Computed values

r2SCAN+rVV10 gives LiInF$_{4}$ [Pbcn] a holes' distance to the next band at their edge of 0.04 eV, an electrons' least distance to the next band, among the states near their edge of 0.80 eV, a holes' least distance to the next band, among the states near their edge of 0.00 eV, a distance from the electrons' edge to the other spin's of 0.00 eV and a distance from the holes' edge to the other spin's of 0.00 eV.